{"compound": "magnesium manganese selenide MgMnSe2", "space_group": "P4/mmm", "method": "r2SCAN", "in-plane (ab) hole effective mass [mₑ]": 0.65, "hole eff. mass (c direction) [mₑ]": 0.56}
{"compound": "Zr4GeTe4", "space_group": "C2/m", "method": "r²SCAN+rVV10", "ħω_p [eV]": 2.24, "root-mean-square Fermi velocity [×10⁵ m/s]": 3.54, "ρ_0λ product [×10⁻¹⁶ Ω m²]": 37.4, "smallest intraband plasma frequency [eV]": 1.20, "maximum plasma frequency [eV]": 3.18, "ρλ along the most favorable axis [×10⁻¹⁶ Ω m²]": 20.4}